Calculated properties

* amorphous InGaZnO_x (In/Ga/Zn molar ratio 3/2/1), O atom (of a hydroxyl; neighbours Zn at 2.08 Å (which has 4 O), In at 2.15 Å (6 O), In at 2.32 Å (6 O); H at 0.999 Å; 1.0 Å from the defect) at interstitial H (charge +1; as a hydroxyl; nearest metals In at 2.5 Å, Zn at 2.5 Å, Zn at 2.8 Å, In at 2.9 Å and In at 3.0 Å): LAK on r2SCAN geometries (remark: such values missed their lab check; a learned potential made the glass; the sign means little, as η is near 1) quadrupole coupling C_Q of ¹⁷O -4.69 MHz, field-gradient asymmetry η 0.92
* amorphous-phase Ga$_2$O$_3$, O atom (bonded to 3 Ga; 2.49 Å from the defect) at interstitial H (charge -1; as a hydroxyl; nearest metals Ga at 2.5 Å, Ga at 2.5 Å, Ga at 2.7 Å, Ga at 2.9 Å and Ga at 3.1 Å): HSE06 on r2SCAN geometries (remark: such values missed their lab check; a learned potential made the glass; metals trap two of the electrons) quadrupole coupling C_Q of ¹⁷O 5.82 MHz